[PBEsol ΔSCF on r2SCAN+rVV10 geometries] OH-terminated m-HfO2(-111) (terminal OH: 2.3 nm⁻², bridging OH: 2.3 nm⁻²), surface Hf atom (bonded to 6 O, and to Cl of the adsorbate; 1.9 Å below the adsorbate-free surface's top heavy atom; one of 2 alike) beside intact adsorbed SnCl4, coverage 0.76 per nm² (remark: its lab check passed, but had no case like this; its calibration, in a metal, may not carry over; a bond of the surface opens; less sure for a transition metal in a compound): binding energy E_b of the hafnium 4f7/2 level with respect to the vacuum level of the surface without adsorbates (calibrated to one measured line) = 20.96 eV